Simulation summary

ZnRh2Zr (Fm-3m) / r2SCAN / average atomic basin volume of zirconium from Bader analysis 12.2 Å3 / average atomic basin volume of rhodium from Bader analysis 18.5 Å3 / average atomic basin volume of zinc from Bader analysis 12.2 Å3
Zn8Ag2Ir (Immm) / r2SCAN / average atomic basin volume of iridium from Bader analysis 20.5 Å3 / average atomic basin volume of silver from Bader analysis 18.1 Å3 / average atomic basin volume of zinc from Bader analysis 13.3 Å3
FrUCl6 (R-3m) / r²SCAN+U / average atomic basin volume of francium from Bader analysis 44.0 Å3 / average atomic basin volume of uranium from Bader analysis 17.3 Å3 / average atomic basin volume of chlorine from Bader analysis 35.5 Å3
ordered Hf0.5Zr0.5FeIrAl (P-4m2) / r2SCAN / average atomic basin volume of hafnium from Bader analysis 11.8 Å3 / average atomic basin volume of zirconium from Bader analysis 11.7 Å3 / average atomic basin volume of iron from Bader analysis 14.7 Å3 / average atomic basin volume of iridium from Bader analysis 25.8 Å3 / average atomic basin volume of aluminum from Bader analysis 6.3 Å3